DFT results

formula	space group	system	measured	functional	remark	result
trigonal Hf$_3$Co$_2$NiSi$_3$	P3m1	-	-	LDA	-	density of states within about 0.4 eV of the Fermi level 0.449 states/eV per atom
KCNS	Pbcm	(010) surface, 6.6 Å film	-	HSE06@PBE	-	calculated band gap 5.50 eV
cubic Ti$_6$AlGaC	F$\bar{4}$3m	-	-	SevenNet-l3i5 (machine-learned potential)	-	transverse speed of sound in a polycrystal 2.511 km/s; elastic Debye temperature 338.2 K
PdF4	I41md	Ir substituting for Pd, 1 in 8	-	HSE06	-	lattice constant a 6.600 Å; lattice constant c 6.017 Å; mean distance from the doped site to its 6 nearest neighbours 1.939 Å; change in volume per atom 0.152 %
Ba$_2$MgF$_6$	-	slab cut parallel to the (100) plane, film thickness ~8 Å, plane indexed on the ordered lattice, H replacing the outermost F atoms	-	HSE06	-	ionization potential 5.44 eV
Cu2SiSe3	Cc	-	-	r2SCAN	-	shortest distance between two atoms 2.260 Å
tetragonal Zr$_5$Co$_2$Ga	I4/mcm	-	-	HSEsol	-	density of states within about 0.4 eV of the Fermi level 0.709 states/eV per atom
InSnBi	I4mm	(100) surface, 7.2 Å film	-	PBEsol	-	surface energy 0.37 J/m²
rhombohedral VCoSi	R$\bar{3}$m	$\mathrm{H_{i}}^{0}$, 24-atom cell, chemical potentials of the pure elements	-	MACE-MPA-0+D3(BJ) (machine-learned potential)	-	formation energy -0.18 eV
trigonal CoAs$_2$O$_6$(11$\bar{2}$0) slab	P$\bar{3}$1m	7.2 Å thick	-	PBEsol	not the ground state	surface energy 1.18 J/m²
TiRu6Al5	C2/m	In substituting for Al (site 1 of 3), 1 in 15	-	r2SCAN	-	substitution energy 1.93 eV
trigonal Sc$_6$Sn$_2$O(0001) slab	P$\bar{3}$m1	15.3 Å thick	-	PBEsol	-	density of states within about 0.2 eV of the Fermi level 1.279 states/eV per atom
orthorhombic CaCuP$_2$	Cmcm	-	-	PBEsol	-	volume 16.9 Å³ per atom
tetragonal Ti$_4$Mo(100) slab	I4/m	10.7 Å thick	-	r2SCAN+D3(BJ)-ATM	-	surface energy 2.69 J/m²
tetragonal PdZn$_8$(110) slab	I4/mmm	11.5 Å thick	-	PBEsol	-	density of states within about 0.2 eV of the Fermi level 0.309 states/eV per atom
tetragonal Cs$_4$Rb$_4$TeSe$_3$	I4mm	-	-	r2SCAN	-	formation energy -1.26 eV per atom
orthorhombic ZrTi$_2$WN$_2$(010) slab	Amm2	10.4 Å thick	-	r2SCAN	-	mean distance to the nearest neighbour 2.081 Å; distance between the film's outermost nuclei 9.421 Å; shortest distance between two atoms 2.004 Å
MgAg2GeS4	Pmn21	Sb substituting for Ge, 1 in 4	-	LDA	-	net spin moment of the cell 0.921 μB; largest spin moment on one atom 0.121 μB
tetragonal HfZrZn$_2$Ga$_4$	I4/mmm	-	-	optB88-vdW	-	density of states within about 0.4 eV of the Fermi level 0.272 states/eV per atom
NiAs-type MgTe	P63/mmc	Se substituting for Mg, 1 in 24	undoped MgTe (phase not stated): band gap = 3.5 eV (approximate value)	r2SCANh	-	calculated widest gap near the Fermi level 1.300 eV; calculated gap between filled and empty levels 1.300 eV
rhombohedral Fe$_2$O$_3$	R$\bar{3}$c	-	ordered moment = 5 μB (α, corundum, for Fe)	r2SCAN+rVV10	-	density of states within about 0.4 eV of the Fermi level 0.176 states/eV per atom; spin polarisation near the Fermi level -22.51 %; largest spin moment on one atom 4.071 μB
rhombohedral MgTi$_2$O$_4$	R3m	$\mathrm{Se_{O}}$ (site 4 of 4), on 1 of 16 sublattice sites	-	r2SCAN+D3(BJ)	-	density of states within about 0.4 eV of the Fermi level 0.441 states/eV per atom
orthorhombic MgIrLiZn	F222	-	-	PET-OMAD-S (machine-learned potential)	doubtful: the cell and its end members may not have kept one structure	energy of mixing from MgIrZn2 and MgIrLi2 in the I4/mmm structure -42.30 meV/atom
ScAlO3	P21/m	(010) surface, 8.1 Å film	-	r2SCAN+rVV10	-	surface energy 1.83 J/m²
rhombohedral Ca$_2$Mg$_3$Ga	R$\bar{3}$m	-	-	PET-OMat-S (machine-learned potential)	-	shear modulus (Hill average) 14.76 GPa; Young's modulus (Hill average) 38.17 GPa; elastic constant C11 55.78 GPa; elastic constant C12 27.78 GPa; elastic constant C13 14.43 GPa; elastic constant C33 53.26 GPa
triclinic SnGe	P$\bar{1}$	$\mathrm{V_{Ge}}^{0}$ (site 2 of 3), cell size N$_{atoms}$ = 24	-	r2SCAN	-	density of states within about 0.4 eV of the Fermi level 0.199 states/eV per atom
tetragonal SrAg$_2$Al$_2$(100) slab	I4/mmm	4.3 Å thick	-	PBEsol	-	calculated band gap 0.00 eV
tetragonal YRhPO(100) slab	P4/nmm	3.9 Å thick	-	LDA	doubtful	density of states within about 0.2 eV of the Fermi level 0.872 states/eV per atom
4H-ZnS	P63mc	Nb substituting for Zn (site 2 of 2), 1 in 16	undoped ZnS (4H, P63mc): band gap = 3.85 eV	DSH	doubtful	calculated widest gap near the Fermi level 1.503 eV
SrSnS2	Pmn21	-	-	GW (G₀W₀@r2SCAN)	-	calculated band gap 0.98 eV
monoclinic CaSb$_2$O$_4$	C2/m	$\mathrm{V_{O}}^{0}$ (site 4 of 4), cell size N$_{atoms}$ = 28	-	DD-PBE0	-	calculated widest gap near the Fermi level 1.910 eV; calculated gap between filled and empty levels 1.910 eV
tetragonal InGa$_2$Te$_4$(101) slab	I$\bar{4}$2m	16.3 Å thick	-	vdW-DF3-opt1	-	density of states within about 0.2 eV of the Fermi level 0.422 states/eV per atom